{"formula": "rhombohedral ZnGa4P4S", "sg": "R3m", "xc": "r²SCAN", "unit-cell parameter a [Å]": 3.848, "lattice parameter c [Å]": 47.18, "ρ_calc [g/cm^3]": 4.120, "⟨dNN⟩ [Å]": 2.337, "minimum first-shell distance around S [Å]": 2.315, "first-shell S bond distance (max.) [Å]": 2.389}
{"formula": "FeB-type TiSi", "sg": "Pnma", "case": "-0.8% biaxial strain in the (100) plane", "xc": "SCAN", "volume per atom [Å3/atom]": 14.5}
{"formula": "rhombohedral In2Ga3As4Sb", "sg": "R3m", "xc": "PET-OMAD-S (machine-learned potential)", "remark": "without LO-TO splitting", "highest optical phonon frequency at Γ [1/cm]": 249}
{"formula": "orthorhombic Ca2MgO3", "sg": "Immm", "case": "at a pressure of 4.5 GPa", "xc": "GGA-PBEsol", "softest optical mode frequency at q = 0 (negative if unstable) [1/cm]": 119.4, "direction-averaged optical dielectric constant": 3.751, "directionally averaged long-wavelength refractive index": 1.937}
{"formula": "LiLaTe2", "sg": "P-3m1", "xc": "GGA-PBEsol", "formation enthalpy [eV atom⁻¹]": -1.32}
{"formula": "AuGa2AlAs4", "sg": "I-42m", "xc": "HSE", "remark": "without LO-TO splitting", "highest optical phonon frequency at Γ [1/cm]": 328}
{"formula": "trigonal Cd3ZnS3Te", "sg": "P3m1", "case": "-3% isotropic strain within the (0001) plane", "xc": "BEEF-vdW", "remark": "without LO-TO splitting", "highest optical phonon frequency at Γ [1/cm]": 308}
{"formula": "tetragonal YPt2Ag", "sg": "I4/mmm", "xc": "LDA", "formation enthalpy [eV atom⁻¹]": -0.78}